Calculated properties

| Formula | Case | Functional | Remark | E_F − E_C (rigid-band approximation, undoped host at the same electron concentration) [eV] | N(E_F) of the undoped host with rigid bands filled to the same electron concentration [per eV per cm³] |
|---|---|---|---|---|---|
| AlAs (F-43m) with S on 6.25% of the As sites (1.4×10²¹ cm⁻³) | periodic array of neutral dopants, at the undoped r2SCAN lattice, no spin-orbit coupling | TASK on r2SCAN geometries | not checked against measurements | 0.521 | 4.7e+21 |